r²SCAN+rVV10 run on bare a-Al₂O₃, Br atom (bonded to Al of the surface) of reacted HBr (split into Br (on Al) and H (on O)), coverage 0.90 per nm² (remark: one small patch, and a learned potential made the glass; other products may be lower) finished: bond length between adsorbate Br and surface Al = 2.28 angstrom, perpendicular height above the outermost heavy atom of the adsorbate-free substrate = 2.0 angstrom